When a C atom (in C2H5; bonded to 3 H and C, and to Mo of the surface) of reacted EtI (split into C2H5 (on Mo) and I (on Mo)) on uncovered (110) face of molybdenum (surface concentration Γ = 0.89 nm⁻²) is calculated with r2SCAN ΔSCF on r2SCAN+rVV10 geometries (remark: its lab check passed, but had no case like this; other products may be lower), the core-level C 1s binding energy (from the Fermi level, calibrated to one measured line) is 285.22 eV.

We ran RPBE ΔSCF on r2SCAN+rVV10 geometries on a C atom (bonded to 3 H and O; one of 4 alike) of intact adsorbed Hf(OMe)4 on TiN(111), with a full layer of O in the places of the next N, and H on one O in three (coverage 1.08 per nm²) (remark: its lab check passed, but had no case like this; an idealized termination; the hole is probably overscreened in this small cell) and found that its core-level C 1s binding energy (from the Fermi level, calibrated to one measured line) is 287.45 eV.